Calculated properties

Crystal & Space group & Theory & Theoretical band gap on the k-point mesh, which may exceed the true gap (0 if below 0.1 eV) [eV] \\
\hline
Na$_2$BaV$_4$O$_{12}$ & P4/mmm & PBE+U & 2.80 \\
Li$_2$ZnCrF$_7$ & Ima2 & PBE+U & 3.82 \\
Cr$_3$AlB$_6$O$_{15}$ & R3 & PBE+U & 3.54 \\
YFe$_4$Co$_3$O$_{12}$ & Im$\bar{3}$ & PBE+U & 0.41 \\